DFT results

formula & symmetry & system & theory & result \\
\hline
Al4SbAs3 & P21 & - & DFT-HSE06 & theoretical energy band gap 0.67 eV \\
Mo2TiSe6 & C2/m & - & rVV10 & average volume per atom 21.8 Å³/atom \\
Sc3Ni2Zn & P4/mmm & (100) in-plane biaxial strain of +2.4% & WC & electronic DOS in a window of about ±0.2 eV centered on the Fermi energy 0.730 states/eV per atom \\
HfNiCuAl & Imm2 & - & DFT-HSE06 & average volume per atom 14.3 Å³/atom \\